Calculated properties

According to hybrid DFT (HSE06), C7H10I2N2OSe (space group P-1, #2) has a theoretical E_gap of 2.94 eV.

At the DFT (r2SCAN) level, Ni3RuSi4 (space group Pm) shows an avg. Bader vol. (Ni) of 12.0 Å3, an avg. Bader vol. (Ru) of 16.4 Å3 and an avg. Bader vol. (Si) of 11.5 Å3.

At the DFT (r2SCAN) level, Sc3Ir4Al (space group Pmmm, #47) shows a principal component of the electric field gradient at the aluminum site of -0.89 ×10²¹ V/m², a η of the EFG at Al of 0.85, a magnitude of the Al quadrupole coupling constant of 3.16 MHz and a highest nuclear quadrupole resonance frequency of aluminum of 0.856 MHz.

According to DFT (r2SCAN), BaY2MgO5 (space group Immm, #71) has an elastic tensor component C11 of 270 GPa, an elastic tensor component C12 of 45.8 GPa, an elastic tensor component C13 of 106 GPa, an elastic tensor component C22 of 289 GPa, an elastic tensor component C23 of 63.4 GPa and an elastic tensor component C33 of 247 GPa.

According to DFT (r2SCAN), Bi2WO6 (space group Cmc21, #36) has an oxygen 2p occupation number per atom of 4.9 and an occupied O 2p band center relative to the valence band maximum of -2.47 eV.

According to DFT (r2SCAN), ordered Sr0.8Ca0.2 (space group C2/m, #12) (remark: metallic, and in good metals electrons carry most of the heat) has a ratio of bulk to shear moduli (K/G) of 2.46, a longitudinal wave speed cL of 2.82 km/s, a transverse acoustic velocity of 1.45 km/s, a mean sound speed of 1.62 km/s, a Debye temp. of 128 K and a κ_min of 0.22 W/(m·K).

At the r2SCAN+rVV10 level, K2NaH2IO6·4H2O (space group P-1) shows an elastic tensor component C45 of -0.8 GPa, an elastic tensor component C46 of 0.5 GPa and an elastic tensor component C56 of 0.6 GPa.

At the DFT (r2SCAN) level, Hf3PtAl3Si2 (space group P-62m, #189) shows a reflectance at 450 nm of 46 %, a reflectance at 550 nm of 56 %, a reflectance at 633 nm of 54 % and a reflectance at 650 nm of 53 %.